{"formula": "alpha-CaF₂", "case": "lanthanum substituting for calcium neighboring a fluorine vacancy defect, in its lowest form at each charge", "xc": "HSE06", "remark": "not checked against measurements", "relaxation volume in charge state +1 with the Fermi level at the valence band maximum [Å^3]": 9.9, "V_rel (q = +1, E_F = CBM) [Å^3]": 22.1}
{"formula": "TiAlN2", "sg": "I41/amd", "case": "Br trapped at a vacancy of Al, Br next to 6 N and 3 Ti and 1 Al, one Ti atom moved from its own site to a site of Al", "xc": "r2SCAN", "remark": "rough, from a coarse k-mesh", "relaxation volume [Å^3]": 15.9}
{"formula": "cubic Y₂O₃", "sg": "Ia3̄, cubic", "case": "vanadium substituting for yttrium, in its lowest form at each charge", "xc": "DD-r2SCAN", "remark": "not checked against measurements", "relaxation volume in charge state -1 with the Fermi level at the valence band maximum [Å^3]": -4.7, "V_rel (q = -1, E_F = CBM) [Å^3]": -9.4}
{"formula": "wurtzite AlN", "case": "beryllium substituting for aluminum neighboring the hydrogen interstitial, in its lowest form at each charge", "xc": "HSE06", "remark": "the pair may not be bound; not checked against measurements", "relaxation volume in charge state -2 with the Fermi level at the valence band maximum [Å^3]": 0.7, "V_rel (q = -2, E_F = CBM) [Å^3]": -13.3, "gradient of formation energy against tensile biaxial strain, (001) plane, charge -2, p-type limit (E_F at VBM) [meV/%]": -174, "minimum ∂E_form/∂ε over orientations, uniaxial tension along [100] with lateral relaxation, charge state -2, Fermi level at E_v [meV/%]": -64, "maximum strain derivative of the defect formation energy over orientations, uniaxial tension along [100], charge state -2, Fermi level at the VBM [meV/%]": -60}